Calculated properties

1. hydroxylated monoclinic HfO2(-111), with 2.3 terminal OH, 2.3 bridging OH and 2.3 H2O per nm², Cl atom (bonded to Hf; one of 2 alike) of intact adsorbed HfCl4, coverage 0.76 per nm²: HSE06 ΔSCF on r2SCAN+rVV10 geometries (remark: its lab check passed, but had no case like this; a bond of the surface opens) core-level Cl 2p3/2 binding energy (from the vacuum level of the adsorbate-free surface, calibrated to one measured line) 203.21 eV
2. bare (0001) β-Si₃N₄, Cl atom (in Cl2Si; bonded to Si, and to Si of the surface) of the adsorbed product of the step SiCl3* → SiCl2* + Cl* (earlier: Si2Cl6 dissociates at its bond to SiCl3; SiCl3 = trichlorosilyl), 0.67 nm⁻² coverage: PBEsol ΔSCF on r2SCAN+rVV10 geometries (remark: its lab check passed, but had no case like this; the surface is metastable, as it has a lower form; the product may have lower forms) core-level Cl 2p3/2 binding energy (from the vacuum level of the adsorbate-free surface, calibrated to one measured line) 205.82 eV
3. bare alpha-quartz SiO₂ (0001) with a siloxane (Si–O–Si) bridged termination, Cl atom (bonded to Si of the surface) of the adsorbed product of the step HfCl4 → HfCl3* + Cl*, 0.70 nm⁻² coverage: HSE06 ΔSCF on r2SCAN+rVV10 geometries (remark: its lab check passed, but had no case like this; the product may have lower forms) core-level Cl 2p3/2 binding energy (from the vacuum level of the adsorbate-free surface, calibrated to one measured line) 205.65 eV
4. bare Si0.5Ge0.5(100), with buckled dimers (p(2×2)), Cl atom (in CH3AlCl; bonded to Al, and to Si of the surface) of reacted AlMe2Cl (split into CH3AlCl (on Ge and Si) and CH3 (on Si)), coverage 0.82 per nm²: PBEsol ΔSCF on r2SCAN+rVV10 geometries (remark: its lab check passed, but had no case like this; one random arrangement of the alloy; other products may be lower) core-level Cl 2p3/2 binding energy (from the vacuum level of the adsorbate-free surface, calibrated to one measured line) 204.81 eV
5. bare Rh(111), Cl atom (in Cl4W; bonded to W) of the adsorbed product of the step WCl5 → WCl4* + Cl*, coverage 1.01 per nm²: r2SCAN ΔSCF on r2SCAN+rVV10 geometries (remark: its lab check passed, but had no case like this; the product may have lower forms) core-level Cl 2p3/2 binding energy (from the Fermi level, calibrated to one measured line) 198.22 eV
6. hydroxylated monoclinic ZrO2(001), with 7.5 bridging OH per nm², Cl atom (in CH3AlCl; bonded to Al, and to Zr of the surface; accepting an H bond from O) of the adsorbed product of the step O-H* + AlMe2Cl → O-AlMeCl* + CH4, coverage 0.93 per nm²: HSE06 ΔSCF on r2SCAN+rVV10 geometries (remark: its lab check passed, but had no case like this; the product may have lower forms) core-level Cl 2p3/2 binding energy (from the vacuum level of the adsorbate-free surface, calibrated to one measured line) 203.42 eV
7. Si(100)-(2×1), with one H on each dimer atom, Cl atom (bonded to Mo, and to Si of the surface) of intact adsorbed MoOCl4, coverage 0.85 per nm²: PBEsol ΔSCF on r2SCAN+rVV10 geometries (remark: its lab check passed, but had no case like this; partly dissociated, with a bond stretched by over 18%; at best metastable, as a reacted form is lower; a bond of the surface opens) core-level Cl 2p3/2 binding energy (from the vacuum level of the adsorbate-free surface, calibrated to one measured line) 204.17 eV